First-principles data

Task: estimate the r2SCAN+rVV10 (on a learned potential's structures, which DFT didn't relax again where its forces were small, with any size correction from that potential's own relaxations) result for Cd3HgTe4 in I-42m (ion: Ag, by: interstitial, directions: 1).
Answer: migration barrier for interstitial Ag along the easiest path 0.14 eV

Q: What does r2SCAN+rVV10 (on a learned potential's structures, which DFT didn't relax again where its forces were small, with any size correction from that potential's own relaxations) give for Cd3MgTe4 in Amm2 (ion: Ag, by: interstitial, directions: 1)?
A: The migration barrier for interstitial Ag along the easiest path is 0.17 eV.